transition-state theory on HSE06-D3(BJ)//r2SCAN+rVV10 run on a-Si₃N₄ surface bearing 4.3 NH₂ groups and 4.3 NH groups per nm², reaction C6H4N3* + H* → benzotriazole at a full inhibitor layer of benzotriazole (bound by benzotriazole + NH2* → C6H4N3* + NH3; 3.4 per nm²), 1.16 nm² cell (remark: r2SCAN+rVV10 missed its lab check on layers' densities and losses; its edge-sharing tetrahedra may be unusually reactive; one patch of a glass that a learned potential made; the products lie above the transition state; the saddle may be that of another motion; the slab has a lower form) finished: forward activation energy from the Arrhenius equation at 250 °C = 3.24 eV, log10[k₊ (s⁻¹)] for the forward reaction at 250 °C = -17.7
r2SCAN+SOC + Boltzmann transport with a constant relaxation time run on CaPtP (space group Pmc21), r2SCAN structure, axes a < c < b (remark: the same calculation in r2SCAN missed its lab check on Hall coefficients for a constant mean free path; its Fermi surface is small, so slight doping could change this greatly; it has a gap, or nearly one, in some functional, so may be no metal; a component's sign depends on the scattering that is assumed; so anisotropic that a polycrystal's value can lie far from the mean) finished: ordinary R_H at 295 K (H ∥ a, low-field limit, negative if electron-like) = 232 ×10⁻¹⁰ m³/C, ordinary low-field Hall coefficient R_H for B ∥ b at 295 K (negative for electrons) = 128 ×10⁻¹⁰ m³/C, low-field ordinary Hall coefficient R_H at 295 K for B ∥ c = -12.6 ×10⁻¹⁰ m³/C, 295 K ordinary Hall coeff. (low field, avg. over directions, − for electrons, + for holes) = 116 ×10⁻¹⁰ m³/C
r2SCAN+rVV10 run on freestanding (100)-oriented rutile SnO₂ (P42/mnm) film 6 cation layers thick, 2×1 cell, with 2 NH3 taken up on each face per 30 Å² cell (remark: not checked against measurements) finished: surface excess stress parallel to the cell edge of length 6.40 Å (positive values indicate tension) = 1.48 N/m, surface stress perpendicular to the 6.40 Å cell edge (tensile positive) = -0.31 N/m, magnitude of the surface shear stress along the 6.40 Å cell edge = 0.00 N/m
r2SCAN+rVV10//rev-vdW-DF2 run on decomposition of surface-bound MoF₃ to surface-bound MoF₂ and fluorine adatom on Mo(321) (remark: the same calculation in rev-vdW-DF2 missed its lab check) finished: activation energy from the adsorbed reactant = 0.13 eV